| Compound | Method | Remark | Result |
|---|---|---|---|
| a-SiO2–CuRe interface | r2SCAN meta-GGA | a learned potential made the glass | effective work function (EWF) 3.940 eV; metal work function after separation from the dielectric 4.215 eV; unrelaxed work of adhesion 0.582 J m-2 |
| LaOS (111) [Cmce]/CuInTe2 (001) [I-42d] heterojunction | r2SCAN+rVV10 with HSE06 band edges | - | valence band lineup (LaOS measured from CuInTe2) 0.22 eV; conduction band lineup (LaOS measured from CuInTe2) 1.90 eV |